{"compound": "AsCa2MgSb", "space_group": "No. 36", "method": "r2SCAN+rVV10", "square root of the a-axis mean-square displacement of Sb at 298 K [Å]": 0.090, "rms displacement u_rms of Sb along [010] at T = 298 K [Å]": 0.097, "298 K rms displacement ⟨u_c²⟩^(1/2) of antimony atoms [Å]": 0.093, "square root of the a-axis mean-square displacement of As at 298 K [Å]": 0.084, "rms displacement u_rms of As along [010] at T = 298 K [Å]": 0.101, "298 K rms displacement ⟨u_c²⟩^(1/2) of arsenic atoms [Å]": 0.117}
{"compound": "MgBeSn2P4", "space_group": "I-4", "method": "r²SCAN", "298 K rms displacement ⟨u_c²⟩^(1/2) of phosphorus atoms [Å]": 0.089, "rms thermal displacement of P atoms normal to the c axis at 298 K [Å]": 0.090}
{"compound": "Li2O4SiZn", "space_group": "No. 14", "method": "r²SCAN", "square root of the a-axis mean-square displacement of Si at 298 K [Å]": 0.066, "rms displacement u_rms of Si along [010] at T = 298 K [Å]": 0.066, "298 K rms displacement ⟨u_c²⟩^(1/2) of silicon atoms [Å]": 0.070, "square root of the a-axis mean-square displacement of O at 298 K [Å]": 0.086, "rms displacement u_rms of O along [010] at T = 298 K [Å]": 0.082, "298 K rms displacement ⟨u_c²⟩^(1/2) of oxygen atoms [Å]": 0.086}
{"compound": "silver indium gallium oxide Ag2InGaO4", "space_group": "No. 164", "method": "r²SCAN", "298 K rms displacement ⟨u_c²⟩^(1/2) of silver atoms [Å]": 0.073, "rms thermal displacement of Ag atoms normal to the c axis at 298 K [Å]": 0.117, "298 K rms displacement ⟨u_c²⟩^(1/2) of indium atoms [Å]": 0.088, "rms thermal displacement of In atoms normal to the c axis at 298 K [Å]": 0.065, "298 K rms displacement ⟨u_c²⟩^(1/2) of gallium atoms [Å]": 0.080, "rms thermal displacement of Ga atoms normal to the c axis at 298 K [Å]": 0.072}
{"compound": "CH3KO4S", "space_group": "P21/c", "method": "r2SCAN+rVV10", "square root of the a-axis mean-square displacement of K at 298 K [Å]": 0.162, "rms displacement u_rms of K along [010] at T = 298 K [Å]": 0.135, "298 K rms displacement ⟨u_c²⟩^(1/2) of potassium atoms [Å]": 0.137, "square root of the a-axis mean-square displacement of H at 298 K [Å]": 0.238, "rms displacement u_rms of H along [010] at T = 298 K [Å]": 0.295, "298 K rms displacement ⟨u_c²⟩^(1/2) of hydrogen atoms [Å]": 0.278}
{"compound": "CaTi4O8", "space_group": "P-1", "method": "r2SCAN+U", "square root of the a-axis mean-square displacement of Ca at 298 K [Å]": 0.105, "rms displacement u_rms of Ca along [010] at T = 298 K [Å]": 0.097, "298 K rms displacement ⟨u_c²⟩^(1/2) of calcium atoms [Å]": 0.082, "square root of the a-axis mean-square displacement of Ti at 298 K [Å]": 0.061, "rms displacement u_rms of Ti along [010] at T = 298 K [Å]": 0.063, "298 K rms displacement ⟨u_c²⟩^(1/2) of titanium atoms [Å]": 0.087}
{"compound": "lanthanum zinc vanadium oxide La2ZnVO6", "space_group": "No. 14", "method": "r2SCAN+U", "square root of the a-axis mean-square displacement of La at 298 K [Å]": 0.076, "rms displacement u_rms of La along [010] at T = 298 K [Å]": 0.079, "298 K rms displacement ⟨u_c²⟩^(1/2) of lanthanum atoms [Å]": 0.072, "square root of the a-axis mean-square displacement of Zn at 298 K [Å]": 0.073, "rms displacement u_rms of Zn along [010] at T = 298 K [Å]": 0.074, "298 K rms displacement ⟨u_c²⟩^(1/2) of zinc atoms [Å]": 0.071}
{"compound": "barium yttrium telluride BaY2Te4", "space_group": "No. 63", "method": "r2SCAN+rVV10", "square root of the a-axis mean-square displacement of Te at 298 K [Å]": 0.103, "rms displacement u_rms of Te along [010] at T = 298 K [Å]": 0.117, "298 K rms displacement ⟨u_c²⟩^(1/2) of tellurium atoms [Å]": 0.126}
{"compound": "copper nickel oxide CuNiO2", "space_group": "No. 12", "method": "r2SCAN+U", "square root of the a-axis mean-square displacement of O at 298 K [Å]": 0.083, "rms displacement u_rms of O along [010] at T = 298 K [Å]": 0.067, "298 K rms displacement ⟨u_c²⟩^(1/2) of oxygen atoms [Å]": 0.070}
{"compound": "O6SbTiY", "space_group": "No. 149", "method": "r²SCAN", "298 K rms displacement ⟨u_c²⟩^(1/2) of oxygen atoms [Å]": 0.080, "rms thermal displacement of O atoms normal to the c axis at 298 K [Å]": 0.076}
{"compound": "Mn(SCN)2", "space_group": "C2/m", "method": "r2SCAN+rVV10", "square root of the a-axis mean-square displacement of N at 298 K [Å]": 0.117, "rms displacement u_rms of N along [010] at T = 298 K [Å]": 0.168, "298 K rms displacement ⟨u_c²⟩^(1/2) of nitrogen atoms [Å]": 0.160, "square root of the a-axis mean-square displacement of S at 298 K [Å]": 0.118, "rms displacement u_rms of S along [010] at T = 298 K [Å]": 0.147, "298 K rms displacement ⟨u_c²⟩^(1/2) of sulfur atoms [Å]": 0.146}
{"compound": "Ti2Ni2GaBi", "space_group": "I-42d", "method": "r²SCAN", "298 K rms displacement ⟨u_c²⟩^(1/2) of bismuth atoms [Å]": 0.067, "rms thermal displacement of Bi atoms normal to the c axis at 298 K [Å]": 0.064}
{"compound": "Ba5In4S7Te4", "space_group": "No. 44", "method": "r2SCAN+rVV10", "square root of the a-axis mean-square displacement of Te at 298 K [Å]": 0.104, "rms displacement u_rms of Te along [010] at T = 298 K [Å]": 0.120, "298 K rms displacement ⟨u_c²⟩^(1/2) of tellurium atoms [Å]": 0.149, "square root of the a-axis mean-square displacement of S at 298 K [Å]": 0.122, "rms displacement u_rms of S along [010] at T = 298 K [Å]": 0.122, "298 K rms displacement ⟨u_c²⟩^(1/2) of sulfur atoms [Å]": 0.113}
{"compound": "OSeSrZn", "space_group": "No. 186", "method": "r²SCAN", "298 K rms displacement ⟨u_c²⟩^(1/2) of selenium atoms [Å]": 0.100, "rms thermal displacement of Se atoms normal to the c axis at 298 K [Å]": 0.091}
{"compound": "laurionite-type BrHOPb", "method": "r²SCAN", "square root of the a-axis mean-square displacement of H at 298 K [Å]": 0.215, "rms displacement u_rms of H along [010] at T = 298 K [Å]": 0.264, "298 K rms displacement ⟨u_c²⟩^(1/2) of hydrogen atoms [Å]": 0.181, "square root of the a-axis mean-square displacement of Br at 298 K [Å]": 0.143, "rms displacement u_rms of Br along [010] at T = 298 K [Å]": 0.149, "298 K rms displacement ⟨u_c²⟩^(1/2) of bromine atoms [Å]": 0.151}
{"compound": "gadolinium manganese gallium sulfide Gd3MnGaS7", "space_group": "No. 173", "method": "r²SCAN", "298 K rms displacement ⟨u_c²⟩^(1/2) of gadolinium atoms [Å]": 0.093, "rms thermal displacement of Gd atoms normal to the c axis at 298 K [Å]": 0.091, "298 K rms displacement ⟨u_c²⟩^(1/2) of manganese atoms [Å]": 0.094, "rms thermal displacement of Mn atoms normal to the c axis at 298 K [Å]": 0.100, "298 K rms displacement ⟨u_c²⟩^(1/2) of gallium atoms [Å]": 0.078, "rms thermal displacement of Ga atoms normal to the c axis at 298 K [Å]": 0.094}